{"formula": "ZrCr2N3", "sg": "I4/mmm", "xc": "PBE", "remark": "not the ground state", "enthalpy of formation [eV/atom]": -0.9}
{"formula": "GaBSb2", "sg": "R3m", "xc": "PBEsol", "enthalpy of formation [eV/atom]": 0.3}
{"formula": "Fe2CoPdB2", "sg": "Pma2", "xc": "PBEsol", "enthalpy of formation [eV/atom]": -0.2}
{"formula": "SiGeO4", "sg": "P21212", "xc": "PBE", "enthalpy of formation [eV/atom]": -2.0}
{"formula": "PbLa2ZrO6", "sg": "P21/c", "xc": "SevenNet-0+D3(BJ) (machine-learned potential)", "enthalpy of formation [eV/atom]": -2.9}
{"formula": "LiMg2Ga", "sg": "Fm-3m", "xc": "vdW-DF-C09", "enthalpy of formation [eV/atom]": -0.2}
{"formula": "Mg2ZnPAs", "sg": "P3m1", "xc": "PET-OMAD-S (machine-learned potential)", "enthalpy of formation [eV/atom]": -0.5}
{"formula": "GaAl4As5", "sg": "R3m", "xc": "PBEsol", "enthalpy of formation [eV/atom]": -0.4}
{"formula": "Zr2HfCN2", "sg": "I4/mmm", "xc": "PBE", "remark": "doubtful: it includes the strain energy of another functional's geometry", "enthalpy of formation [eV/atom]": -1.7}
{"formula": "GeSi4C5", "sg": "I-4m2", "xc": "PET-MAD-S 1.6 (machine-learned potential)", "enthalpy of formation [eV/atom]": -0.2}
{"formula": "AlBN2", "sg": "R3m", "xc": "PET-OMAD-S (machine-learned potential)", "enthalpy of formation [eV/atom]": -1.1}
{"formula": "NaFe2F7", "sg": "Cmmm", "xc": "PBE+U", "enthalpy of formation [eV/atom]": -2.7}
{"formula": "BaSrIn4As4", "sg": "P-3m1", "xc": "PET-OMat-S (machine-learned potential)", "enthalpy of formation [eV/atom]": -0.6}
{"formula": "L12 NiAu3", "xc": "PBEsol", "enthalpy of formation [eV/atom]": 0.1}
{"formula": "NaCu2", "sg": "Fd-3m", "xc": "AM05", "enthalpy of formation [eV/atom]": 0.2}
{"formula": "AlB3P4", "sg": "P-43m", "xc": "PBE", "enthalpy of formation [eV/atom]": -0.2}
{"formula": "3C-SiC", "sg": "F-43m", "xc": "PBEsol", "remark": "doubtful: it includes the strain energy of another functional's geometry", "enthalpy of formation [eV/atom]": -0.3, "experimental value": "formation enthalpy = -65.3 kJ/mol (cubic, beta, 298.15 K)"}
{"formula": "RuTi2", "sg": "Fm-3m", "xc": "r2SCAN", "remark": "doubtful: it includes the strain energy of another functional's geometry", "enthalpy of formation [eV/atom]": -0.1}
{"formula": "In3GaSb4", "sg": "R3m", "xc": "r2SCAN", "enthalpy of formation [eV/atom]": -0.2}
{"formula": "Li4NiPdAs4", "sg": "C2/m", "xc": "revPBE", "remark": "doubtful: it includes the strain energy of another functional's geometry", "enthalpy of formation [eV/atom]": -0.5}
{"formula": "SnGeO4", "sg": "F-43m", "xc": "r2SCAN", "enthalpy of formation [eV/atom]": -1.5}
{"formula": "Ni3PdGeSi3", "sg": "Pm", "xc": "LDA", "enthalpy of formation [eV/atom]": -0.5}
{"formula": "AsSb3Se3Te3", "sg": "R3m", "xc": "PBE+D3(BJ)", "enthalpy of formation [eV/atom]": -0.2}
{"formula": "Cs2Se3", "sg": "Cmc21", "xc": "PBE", "remark": "doubtful: it includes the strain energy of another functional's geometry", "enthalpy of formation [eV/atom]": -0.8}